{"compound": "CH3CH2OH* dissociation to CH3CHOH* and H* on the Rh(111) surface with 1.9 preadsorbed EtCp ligands per nm²", "system": "periodic surface cell of 1.57 square nanometres", "method": "harmonic transition-state theory on RPBE//rev-vdW-DF2", "remark": "the reactant is unbound in this method, so this means little", "log10 k_fwd (s⁻¹) at 200 °C": 6.2, "log10 k_fwd (s⁻¹) at 300 °C": 7.3, "log10 k_fwd (s⁻¹) at 400 °C": 8.1}
{"compound": "the reaction RuF5* → RuF4* + F* on Ru(0001) precovered with 9.8 O per nm²", "system": "1.02 nm² cell", "method": "harmonic transition-state theory on RPBE//rev-vdW-DF2", "remark": "may be too fast, as any rise to the separated fragments isn't counted", "log10 k_fwd (s⁻¹) at 200 °C": -5.4, "log10 k_fwd (s⁻¹) at 300 °C": -2.3, "log10 k_fwd (s⁻¹) at 400 °C": -0.2, "log10 γ (reaction probability per gas-phase collision with the surface, no blocking by the layer, 300 °C)": -14.0}
{"compound": "surface reaction SiH3N(CH3)2(a) → N(CH3)2(a) + SiH3(a) on Si-terminated Mo3Si(110) with Mo preadsorbed at 17.7 atoms nm⁻²", "system": "periodic surface cell of 1.35 square nanometres", "method": "harmonic transition-state theory on RPBE//rev-vdW-DF2", "remark": "it may split as it lands; may be too fast, as any rise to the separated fragments isn't counted; further bonds break past the saddle", "log10 k_fwd (s⁻¹) at 200 °C": 13.0, "log10 k_fwd (s⁻¹) at 300 °C": 13.1, "log10 k_fwd (s⁻¹) at 400 °C": 13.1}
{"compound": "the reaction SiH4* → SiH3* + H* on Mo(321) precovered with 10.8 F per nm²", "system": "1.11 nm² cell", "method": "harmonic transition-state theory on RPBE//rev-vdW-DF2", "remark": "the layer rearranges into a higher form than its reference, and a lower one may exist; an adsorbed state may be short-lived; it may split as it lands; the saddle has no imaginary mode on a rigid slab; the reactant is unbound in this method, so this means little", "log10 k_fwd (s⁻¹) at 200 °C": 12.0, "log10 k_fwd (s⁻¹) at 300 °C": 12.1, "log10 k_fwd (s⁻¹) at 400 °C": 12.2}
{"compound": "reaction Al(CH3CH(CH2)CH3)(EtCp)* → Al(EtCp)* + CH3CH(CH2)CH3* on Al-terminated NiAl(100)", "method": "harmonic transition-state theory on optB88-vdW//rev-vdW-DF2", "remark": "the same calculation in rev-vdW-DF2 missed its lab check on barriers; an adsorbate's ring lies on the surface, and has nearly left its metal", "log10 k_fwd (s⁻¹) at 200 °C": 5.1, "log10 k_fwd (s⁻¹) at 300 °C": 6.4, "log10 k_fwd (s⁻¹) at 400 °C": 7.3, "300 °C reverse rate constant per site at unit coverages, log10(k/s⁻¹)": 3.7}
{"compound": "RuF5* + AlCl3* → AlCl3F* + RuF4* on RuAl(110) (Al/Ru termination)", "method": "harmonic transition-state theory on optB88-vdW//rev-vdW-DF2", "remark": "the same calculation in rev-vdW-DF2 missed its lab check on barriers; the path may rise further; only an estimate, as no saddle converged; further bonds break past the saddle", "common logarithm of the rate constant of the forward reaction in s⁻¹ per site, at 200 °C and unit coverages": 11.2, "common logarithm of the rate constant of the forward reaction in s⁻¹ per site, at 300 °C and unit coverages": 11.4, "common logarithm of the rate constant of the forward reaction in s⁻¹ per site, at 400 °C and unit coverages": 11.6, "300 °C reverse rate constant per site at unit coverages, log10(k/s⁻¹)": -0.2}
{"compound": "reaction of adsorbed cyclo[CCHCHCH(O)CHCH] with adsorbed O to adsorbed cyclo[CCCHCH(O)CHCH] and OH on Ir(100)", "method": "harmonic transition-state theory on rev-vdW-DF2", "remark": "this method missed its lab check on barriers; the barrier may be too low, as DFT didn't follow the whole path", "common logarithm of the rate constant of the forward reaction in s⁻¹ per site, at 200 °C and unit coverages": 0.2, "common logarithm of the rate constant of the forward reaction in s⁻¹ per site, at 300 °C and unit coverages": 2.4, "common logarithm of the rate constant of the forward reaction in s⁻¹ per site, at 400 °C and unit coverages": 4.0, "300 °C reverse rate constant per site at unit coverages, log10(k/s⁻¹)": 1.7}
{"compound": "reaction SiCH3* → CH3* + Si* on Si/Ti-terminated C54-TiSi2(131) (axes a < b < c)", "method": "harmonic transition-state theory on r²SCAN+rVV10//rev-vdW-DF2", "remark": "the same calculation in rev-vdW-DF2 missed its lab check on barriers", "log10 k_fwd (s⁻¹) at 200 °C": 5.9, "log10 k_fwd (s⁻¹) at 300 °C": 7.1, "log10 k_fwd (s⁻¹) at 400 °C": 8.0, "300 °C reverse rate constant per site at unit coverages, log10(k/s⁻¹)": 8.9}